interstitial Zr atom in amorphous hydrogenated silicon nitride, a-SiN:H, containing 20 at.% H, in the +1 charge state, mean over the most stable site of each cell by r2SCAN meta-GGA (remark: this method missed its lab check; the glass is a bond-switching model; the guest binds to a flaw of the glass in some cells) => dNN of Zr 2.00 Å
a-InZnO (In:Zn = 5:1), O atom (of a hydroxyl; neighbours In at 2.12 Å (which has 6 O), In at 2.24 Å (4 O), In at 2.50 Å (6 O); H at 1.003 Å; 1.0 Å from the defect) at interstitial H (charge -1; as a hydroxyl; nearest metals Zn at 2.4 Å, In at 2.6 Å, In at 2.9 Å, In at 3.0 Å and In at 3.0 Å) by LAK ΔSCF on r2SCAN geometries (remark: a learned potential made the glass; the structure isn't a minimum in HSE06; it may ionize in a larger cell; metals trap two of the electrons, and in HSE06 such forms are almost never as stable as charge +1; includes a lasting rearrangement of the glass; without the cell's charged background, about 0.2 eV higher per unit of positive charge) => O 1s core-level shift (CLS) from the mean O binding energy in the pristine film 1.02 eV
Mn at the Σ9 (221)[1-10] symmetric tilt grain boundary in bcc Mo, substitutional solute on the Mo site, 1.12 atoms nm⁻² by r2SCAN + Landauer transport (remark: this method missed its lab check on pure metals' clean boundaries; what a magnetic solute adds depends strongly on the functional; the functionals differ on the solute's moment; may not be converged) => spin-up specific resistance 1.72 fΩ m², spin-down channel area-specific resistance 1.73 fΩ m²
a-GaZnO (Ga:Zn = 1:1), O atom (neighbours Ga at 1.86 Å (which has 4 O), Ga at 1.93 Å (4 O), Ga at 1.97 Å (4 O); 1.86 Å from the defect) at an O vacancy (charge +2; the missing O was bonded to 2 Ga and 1 Zn; nearest metals Ga at 2.0 Å, Ga at 2.4 Å, Zn at 2.7 Å, Ga at 3.5 Å and Ga at 3.7 Å) by r2SCAN meta-GGA (remark: not checked against measurements; a learned potential made the glass; without the cell's charged background, about 0.2 eV higher per unit of positive charge; with the core hole its sign may differ) => initial-state O 1s core-level binding energy shift relative to the O average in the defect-free film 0.82 eV, O 1s BE shift (initial state only, same atom, defective minus pristine) 0.58 eV